DFT (PBEsol) gives monoclinic barium zinc phosphide (BaZnP) in #12 (remark: without LO-TO splitting) a top optical phonon of 289 cm⁻¹. DFT (PBEsol) predicts that monoclinic dicadmium stannate in #12 (remark: without LO-TO splitting) has a top optical phonon of 625 cm⁻¹. PET-MAD-S 1.6 (machine-learned potential) gives BaZnAl2 in R-3m (remark: without LO-TO splitting) a top optical phonon of 258 cm⁻¹. MACE-MPA-0 (machine-learned potential) predicts that CaMg6Y2 in P6/mmm (remark: without LO-TO splitting) has a top optical phonon of 231 cm⁻¹. DFT (PBEsol) gives TaMoFe4 in P-3m1 (remark: doubtful; without LO-TO splitting) a top optical phonon of 357 cm⁻¹. DFT (PBEsol) predicts that monoclinic copper hafnium sulfide (Cu$_{2}$HfS$_{3}$) in #11 (remark: without LO-TO splitting) has a top optical phonon of 405 cm⁻¹. DFT (PBEsol) predicts that Ta3Mo2Fe in P4/mmm (remark: without LO-TO splitting) has a top optical phonon of 256 cm⁻¹. PET-MAD-S 1.6 (machine-learned potential) predicts that rhombohedral Nb-W compound Nb$_{3}$W$_{4}$ in #166 (remark: without LO-TO splitting) has a top optical phonon of 210 cm⁻¹. MACE-MPA-0 (machine-learned potential) gives monoclinic tungsten molybdenum carbide (W$_{4}$Mo$_{2}$C$_{3}$) in #8 (remark: without LO-TO splitting) a top optical phonon of 613 cm⁻¹. DFT (PBEsol) gives monoclinic yttrium scandium aluminum nitride (Y$_{3}$Sc$_{2}$AlN$_{6}$) in #12 (remark: without LO-TO splitting) a top optical phonon of 607 cm⁻¹. PET-OMat-S (machine-learned potential) gives tetragonal Co-Pt-Cu compound CoPtCu$_{2}$ in #139 (remark: without LO-TO splitting) a top optical phonon of 235 cm⁻¹. PET-OMAD-S (machine-learned potential) gives monoclinic Pt-Cu compound PtCu$_{5}$ in #10 (remark: without LO-TO splitting) a top optical phonon of 260 cm⁻¹. SevenNet-l3i5 (machine-learned potential) gives tetragonal Zr-Mn-Zn compound Zr$_{3}$Mn$_{2}$Zn in #123 (remark: without LO-TO splitting) a top optical phonon of 233 cm⁻¹. DFT (PBEsol) gives cubic Mg-Ag-Cu-In compound MgAgCuIn in #216 (remark: without LO-TO splitting) a top optical phonon of 226 cm⁻¹. DFT (PBEsol) predicts that cubic francium iron fluoride (Fr$_{3}$FeF$_{6}$) in #225 (remark: without LO-TO splitting) has a top optical phonon of 501 cm⁻¹. MACE-MPA-0 (machine-learned potential) predicts that tetragonal silver copper antimonide (AgCuSb) in #139 (remark: without LO-TO splitting) has a top optical phonon of 143 cm⁻¹. MACE-MPA-0+D3(BJ) (machine-learned potential) predicts that AlNbO4 in P2/c (remark: without LO-TO splitting) has a top optical phonon of 797 cm⁻¹. PET-OMat-S (machine-learned potential) predicts that NiAg8 in I4/mmm (remark: without LO-TO splitting) has a top optical phonon of 158 cm⁻¹. DFT (PBEsol) gives tetragonal Ti-Mn-Ir compound Ti$_{4}$MnIr in #123 (remark: without LO-TO splitting) a top optical phonon of 321 cm⁻¹. DFT (PBEsol) gives tetragonal W-Cr compound W$_{4}$Cr$_{5}$ in #139 (remark: without LO-TO splitting) a top optical phonon of 349 cm⁻¹. DFT (PBEsol) predicts that tetragonal Ti-Pt-Au compound TiPtAu in #107 (remark: without LO-TO splitting) has a top optical phonon of 225 cm⁻¹. PET-OMat-S (machine-learned potential) gives monoclinic Ni-Cu compound Ni$_{7}$Cu$_{3}$ in #12 (remark: without LO-TO splitting) a top optical phonon of 285 cm⁻¹. MACE-MPA-0 (machine-learned potential) gives hexagonal Mo-Co compound MoCo$_{5}$ in #189 (remark: without LO-TO splitting) a top optical phonon of 228 cm⁻¹. PET-OMat-S (machine-learned potential) predicts that TiTaAl2C4 in C2/m (remark: without LO-TO splitting) has a top optical phonon of 728 cm⁻¹. MACE-MPA-0 (machine-learned potential) gives rhombohedral Ca-Pt compound Ca$_{4}$Pt$_{3}$ in #166 (remark: without LO-TO splitting) a top optical phonon of 216 cm⁻¹. SevenNet-l3i5 (machine-learned potential) gives orthorhombic ordered W$_{0.2}$Mo$_{0.8}$Ge$_{2}$ in #69 (remark: without LO-TO splitting) a top optical phonon of 265 cm⁻¹. DFT (PBEsol) gives tetragonal La-Y-Ag compound LaY$_{4}$Ag in #123 (remark: without LO-TO splitting) a top optical phonon of 131 cm⁻¹. PET-OMat-S (machine-learned potential) predicts that tetragonal Hf-Co-Cu compound Hf$_{3}$Co$_{2}$Cu in #123 (remark: without LO-TO splitting) has a top optical phonon of 171 cm⁻¹. SevenNet-0 (machine-learned potential) predicts that tetragonal barium iridium germanide (BaIr$_{4}$Ge$_{6}$) in #121 (remark: without LO-TO splitting) has a top optical phonon of 262 cm⁻¹. DFT (PBEsol) predicts that cubic Ti-V-Mo-Pt compound TiVMoPt in #216 (remark: without LO-TO splitting) has a top optical phonon of 250 cm⁻¹. DFT (r2SCAN) gives cubic chromium cobalt germanide (Cr$_{2}$CoGe) in #216 (remark: doubtful; without LO-TO splitting) a top optical phonon of 269 cm⁻¹. DFT (PBEsol) gives Cd5HgTe6 in C2 (remark: without LO-TO splitting) a top optical phonon of 154 cm⁻¹.